Simulation summary

At the rev-vdW-DF2 level, dissociation of adsorbed SiCl₃F into adsorbed SiCl₂F and an adsorbed Cl atom on Si-terminated IrSi(011) (axes b < a < c) shows a Si-Cl distance in the transition state (breaking bond) of 2.14 Å, a magnitude of the transition state's imaginary frequency (rigid slab) of 133 cm-1, a net Bader charge on the adsorbate in the transition state of -0.23 e and a zero-point correction to the forward barrier of -0.03 eV. According to rev-vdW-DF2, the reaction Si2Cl6* → SiCl2SiCl3* + Cl* on Si-terminated C49-TiSi2(021) (axes a < c < b) has a Si-Cl distance in the transition state (breaking bond) of 2.29 Å, a magnitude of the transition state's imaginary frequency (rigid slab) of 41 cm-1, a net Bader charge on the adsorbate in the transition state of -0.44 e and a zero-point correction to the forward barrier of -0.03 eV. At the rev-vdW-DF2 level, SiClOH(ads) → SiOH(ads) + Cl(ads) on tetragonal MoSi₂(110) (Mo/Si termination) shows a Si-Cl distance in the transition state (breaking bond) of 2.57 Å, a magnitude of the transition state's imaginary frequency (rigid slab) of 80 cm-1, a net Bader charge on the adsorbate in the transition state of -0.59 e and a zero-point correction to the forward barrier of -0.02 eV. According to rev-vdW-DF2, Cl abstraction from adsorbed cyclo[C(CH₂CH₃)(SiCl₃)CHCHCHCH] giving adsorbed cyclo[C(CH₂CH₃)(SiCl₂)CHCHCHCH] and adsorbed Cl on Ru/Si-terminated CsCl-type RuSi(110) has a Si-Cl distance in the transition state (breaking bond) of 2.15 Å, a magnitude of the transition state's imaginary frequency (rigid slab) of 79 cm-1, a net Bader charge on the adsorbate in the transition state of -0.47 e and a zero-point correction to the forward barrier of 0.01 eV. At the rev-vdW-DF2 level, the reaction SiH2Cl* → SiH2* + Cl* on Ni/Si-terminated NiSi(010) (axes b < a < c) shows a Si-Cl distance in the transition state (breaking bond) of 2.19 Å, a magnitude of the transition state's imaginary frequency (rigid slab) of 20 cm-1, a net Bader charge on the adsorbate in the transition state of -0.19 e and a zero-point correction to the forward barrier of -0.01 eV.